Formula & Space group & Case & Method & Remark & Result & measured \\
\hline
free-standing HfO$_{2}$ slab (parent phase: polar orthorhombic Pca21, orientation: (111), cation layers: 6) & - & polarization along c, 1 OH⁻ adsorbed on the positive surface and 1 H⁺ on the negative surface per 45 Å² cell & one-shot HSE06 on r2SCAN+rVV10 orbitals and geometries & not checked against measurements & surface energy (mean of both faces, relative to the crystal and free H2O at 0 K) 0.97 J/m2; energy relative to the bulk monoclinic (P21/c) phase and free H2O at 0 K 298.9 meV per cation; energy of the crystal that it was cut from relative to the bulk monoclinic (P21/c) phase 71.9 meV per cation; energy change from the bare film (per pair of charges put on the faces, taking up H2O, negative if favorable) -2.344 eV & - \\
t-ZrO$_{2}$ (101) slab in vacuum (P42/nmc, 5 cation layers) & - & indexing cell: 3.6 × 3.6 × 5.2 Å, adsorbate: O (as peroxide), coverage per face: 4 O per 45 Å² cell & one-shot HSE06 on r2SCAN+rVV10 orbitals and geometries & not checked against measurements; it may have no barrier to the lower form; only metastable & surface energy (mean of both faces, relative to the crystal and free O2 at 0 K) 2.10 J/m2; energy relative to the bulk monoclinic (P21/c) phase and free O2 at 0 K 692.8 meV per cation; energy change from the bare film (per O added as a peroxide, taking up O2, negative if favorable) 0.667 eV; change in ionisation energy from the bare film (from the bulk band edge, mean of both faces) 0.38 eV & - \\
Co & No. 194 & (6$\bar{1}$$\bar{5}$0) surface plane, unreconstructed stepped surface, (10$\bar{1}$0) terraces with closely spaced top two planes, edge termination second lowest in PBEsol energy, with 5-fold coordinated Co as its least coordinated atom & LDA on rescaled PBEsol geometries & not checked against measurements & surface energy 3.27 J/m2 & Co (phase not stated): mean surface energy 1.95 J/m² (at melting point) \\
unsupported 6-cation-layer Hf$_{0.5}$Zr$_{0.5}$O$_{2}$ (100) slab cleaved from the antipolar Pbca phase & - & 10.0 x 5.2 x 5.1 Å reference cell for hkl, interleaved Hf and Zr planes, top and bottom surfaces each with 1 NH$_{3}$ adsorbed per 27 Å² cell & HSE06 on r2SCAN+rVV10 geometries & not checked against measurements & surface energy (mean of both faces, relative to the crystal and free NH3 at 0 K) 1.03 J/m2; energy relative to the bulk monoclinic (P21/c) phase and free NH3 at 0 K 338.5 meV per cation; energy of the crystal that it was cut from relative to the bulk monoclinic (P21/c) phase 55.4 meV per cation & - \\